| Formula | Space group | System | Method | Remark | Result |
|---|---|---|---|---|---|
| gaseous Ta(O)Me3⁻ | - | doublet, anion of: trimethyloxotantalum | ωB97X-D3(BJ) | - | max. bond angle C-Ta-O 115 deg |
| intermediate of the gas-phase ligand exchange CoCp2 + AlH3 → CoHCp + AlH2Cp | - | doublet, with both the old and the new bonds | r2SCAN-D4//ωB97X-D3(BJ) | not checked against measurements | 298 K enthalpy referenced to the isolated reactants -74.5 kJ mol⁻¹ |
| cleavage of fluorine from surface-bound MoF₄, with MoF₃ and F both staying adsorbed, on Mo₃Si(110) terminated by silicon | - | - | optB88-vdW//rev-vdW-DF2 | the same calculation in rev-vdW-DF2 missed its lab check; a bond is so stretched that an adsorbate may be little more than its pieces | forward barrier Ea,fwd, referenced to the adsorbed reactant 0.13 eV |
| gas-phase dissociative electron attachment e⁻ + Ge(OMe) → Ge⁻ + OCH3 | - | - | CCSD(T)//ωB97X-D3(BJ) | not checked against measurements | 0 K thermochemical limit for the reaction 2.43 eV |
| amorphous Si₃N₄ surface with 4.3 NH₂ nm⁻² and 4.3 NH nm⁻² | - | bis(ethylbenzene)molybdenum adsorbed on a full inhibitor layer of acetic acid (bound by AcOH + NH2* → C2H3O2* + NH3; 4.3 per nm²), less one molecule per cell,, 1.16 nm² supercell, gas pressure 10 Pa | transition-state theory on ωB97M-V//r2SCAN+rVV10 | not checked against measurements; one patch of a glass that a learned potential made; the slab has a lower form; with estimated vibrations | log10(θ) at adsorption-desorption equilibrium for the intact molecule, 250 °C, reactions ignored -3.1 |
| Pca2₁ ZrO₂ with 6.25% Sc on cation sites, compensated by vacancies on 1.56% of O sites | - | (001)-oriented film at +1% biaxial strain, single Zr₃₀Sc₂O₆₃ special quasirandom structure | r²SCAN | not checked against measurements | tr(ε^S)/3 (static, relative) 26.8; low-frequency dielectric constant along the growth direction at constant strain 28.9; mean optical dielectric constant 4.97; long-axis (a) static dielectric constant, strain-clamped 22.2; static dielectric constant along b at fixed strain 29.1; κ along the polar axis c (static, fixed strain) 28.9 |
| B2 PdCu | Pm-3m | - | PBEsol + Boltzmann transport with electron-phonon scattering | the same calculation in r2SCAN missed its lab check | phonon-limited electrical resistivity at 295 K 4.39 μΩ·cm; EMFP at 295 K (ρλ product / phonon-limited resistivity) 19.6 nm |
| cubic GaRu | Pm3̄m, cubic | slip by 1/2[11-1] on (112) | PBEsol on r2SCAN geometries | not checked against measurements | unstable stacking-fault energy, relaxed only along the normal 902 mJ/m²; generalized stacking fault energy (GSFE) at the end of the slip path, relaxed only normal to the fault plane 902 mJ/m² |